DFT results

## otherwise H-covered Ge(001)-2×1, with its top layer of Si, band of the Si-H stretch of SiH bonded to two Ge (one mode per cell) at the reacting site after the step Cl* + H* → HCl(g) (with both atoms from the first of two neighbouring top atoms that aren't dimerised (SiH-Cl and SiH-H); each site atom also has an outer H), computational cell 2.6 nm² in area
PBEsol results
remark: the product may have lower forms
average bond length for the stretching mode: 1.507 angstrom

## H/Si(001)-(2×1) (fully covered apart from the reacting sites), band of the symmetric As-H stretch of AsH2 bonded to Ge (one mode per cell) at the reacting site after the step AsH3(g) → AsH2* + H* (at the two atoms of one dimer (bare Ge and bare Ge)), computational cell 2.4 nm² in area
PBEsol results
remark: the product may have lower forms
average bond length for the stretching mode: 1.535 angstrom